First-principles data

When Ti4AlC3 (P63/mmc) is calculated with DFT (r2SCAN), the shear modulus of elasticity is 150 GPa and the elastic modulus is 353 GPa.
We ran a dielectric-dependent hybrid + spin-orbit coupling on the KTaO3–LaAl0.5Sc0.5O3 heterointerface, strained to SrTiO3 (001) (remark: this method failed a lab check: barrier for electrons) and found that its conduction band lineup (LaAl0.5Sc0.5O3 measured from KTaO3) is 2.73 eV.